Calculations on Fe on Ga's site next to a vacancy of Ga in wurtzite GaN (P63mc) (charge -3, spin 5/2, about C1 symmetry, nucleus: N with 3 Ga at 1.91 to 1.94 Å and 1 Fe at 2.03 Å, 2.03 Å from the atom with the most spin) with DD-PBE0 on HSE06 geometries yield an isotropic ¹⁴N hyperfine coupling a of 6.21 MHz, an axial ¹⁴N hyperfine coupling b (A∥ = a + 2b) of 1.04 MHz, a quadrupole coupling eQVzz/h of ¹⁴N of -0.98 MHz and a net spin on the atom (in its Voronoi cell) of 0.133 electrons.

Calculations on Sn substituting for Si in β-silicon nitride (charge -1, spin 1/2, about Cs symmetry, nucleus: N with 2 Si at 1.67 to 1.69 Å and 1 Sn at 2.05 Å, 2.05 Å from the atom with the most spin, mean of 2 alike) with PBEsol on HSE06 geometries (remark: this charge is never the stable one) yield an isotropic ¹⁴N hyperfine coupling a of 49.1 MHz, an axial ¹⁴N hyperfine coupling b (A∥ = a + 2b) of 5.31 MHz, a quadrupole coupling eQVzz/h of ¹⁴N of -1.78 MHz and a net spin on the atom (in its Voronoi cell) of 0.121 electrons.